Computed values

the reaction Al(CH3)2Cl2* → Al(CH3)2Cl* + Cl* on Al/Rh-terminated RhAl(110) by harmonic transition-state theory on rev-vdW-DF2 (remark: this method missed its lab check on barriers; no saddle was found on the path) -> log10(kf/s⁻¹) at 200 °C 10.4, log10(kf/s⁻¹) at 300 °C 10.7, log10(kf/s⁻¹) at 400 °C 10.9, log10(k_rev/s⁻¹) at 300 °C, per site at unit coverages 7.9
non-crystalline Ga-Zn oxide of metal composition Ga:Zn = 5:1, Ga atom (neighbours O at 1.82, 1.87, 1.94 and 1.97 Å; nearest metal Ga at 2.84 Å; 1.64 Å from the defect) at an O vacancy holding one H (charge 0; as H on metal; the missing O was bonded to 3 Ga; nearest metals Ga at 1.6 Å, Ga at 1.7 Å, Ga at 1.9 Å, Zn at 3.2 Å and Ga at 3.3 Å) by HSE06 on r2SCAN geometries (remark: a learned potential made the glass; this form is never the stable one in HSE06) -> site-projected s spin magnetisation (PAW sphere) 0.035 electrons, p component of the local spin magnetization in the PAW sphere 0.037 electrons, d-projected spin population within the atomic PAW sphere 0.015 electrons
single layer of SnS-type GeS, nonpolar phase at the polar phase's lattice constants, under -4% biaxial strain by r2SCAN meta-GGA (remark: not checked against measurements; the gap closes away from the polar form, so it's sensitive to the k-mesh) -> total energy minus that of the polar form 804.61 meV per 4-atom cell
amorphous SiO2 with 4.1 OH per nm², HfCl4 adsorbed on a full inhibitor layer of (dimethylamino)trimethylsilane (bound by SiMe3(NMe2) + H* → SiC3H9* + C2H7N; 2.8 per nm²), 1.45 nm² cell by ωB97M-V//r2SCAN+rVV10 (remark: not checked against measurements; one patch of a glass that a learned potential made; the slab has a lower form) -> molecular adsorption energy (negative if bound) -0.62 eV